Calculated properties

Within DFT (PBEsol), Sr<sub>4</sub>CdInSi<sub>2</sub> [Pmm2] (2 + 2 superlattice) is found to have an E<sub>form</sub> of -0.4 eV/atom.